{"compound": "tetragonal GdTbZn2As2O2", "space_group": "No. 99", "method": "DFT-r2SCAN", "in-plane (ab) electron effective mass [m_e]": 0.27, "electron effective mass along c [m_e]": 1.2}
{"compound": "orthorhombic radium neptunium oxide (RaNpO3)", "space_group": "No. 74", "method": "DFT-r2SCAN", "electron effective mass along c [m_e]": 3.7, "electron m* (∥ b) [m_e]": 3.8, "electron effective mass along the a axis [m_e]": 4.7}
{"compound": "triclinic Cu3Cr4(PO4)6", "space_group": "No. 2", "method": "r2SCAN+U", "electron effective mass along an axis tilted 16 degrees from [1−11] [m_e]": 46}
{"compound": "orthorhombic Li2NH", "space_group": "No. 62", "method": "DFT-r2SCAN", "electron effective mass along c [m_e]": 0.52, "electron m* (∥ b) [m_e]": 0.59, "electron effective mass along the a axis [m_e]": 0.67}
{"compound": "triclinic cesium rubidium yttrium fluoride (Cs2RbYF6)", "space_group": "No. 2", "method": "DFT-r2SCAN", "electron effective mass along an axis tilted 3 degrees from [10−1] [m_e]": 0.46, "electron effective mass along an axis tilted 5 degrees from [1−11] [m_e]": 0.48, "effective mass of electrons (14° from the normal to the a–c plane) [m_e]": 0.55}
{"compound": "monoclinic RbTaOBr2Cl2", "space_group": "No. 5", "method": "r2SCAN+rVV10", "m_e* (2° from [001]) [m_e]": 1.1, "electron m* (∥ b) [m_e]": 4.7, "electron effective mass at 2° from the normal to the bc plane [m_e]": 22}
{"compound": "tetragonal titanium iron palladium antimonide (Ti2FePdSb2)", "space_group": "No. 122", "method": "DFT-r2SCAN", "in-plane (ab) electron effective mass [m_e]": 1.8, "electron effective mass along c [m_e]": 2.0}
{"compound": "monoclinic rubidium uranium chloride (RbUCl4)", "space_group": "No. 15", "method": "r2SCAN+U", "electron effective mass along c [m_e]": 0.12}